DFT results

We ran r2SCAN+rVV10 with HSE06 band edges on a SrCN2(01-12) [R-3m]/SrTiO3(110) [Pm-3m] stack and found that its valence band offset (SrCN2 relative to SrTiO3) is 0.49 eV and its conduction band offset (SrCN2 relative to SrTiO3) is 1.56 eV.
We ran r2SCAN+rVV10 on CaZrO3(010) [Pnma] on NiSi2(110) [Fm-3m] (remark: it rests on a soft mode; this method missed its lab check) and found that its film's out-of-plane static permittivity is 47.3.
We ran r2SCAN on a TiGe2/AlAs(001) Schottky junction and found that its interfacial energy per unit area (γ_int) is 1.03 J/m^2.
We ran r2SCAN on a La3S4/SiGe(001) Schottky junction and found that its interfacial energy per unit area (γ_int) is 0.81 J/m^2.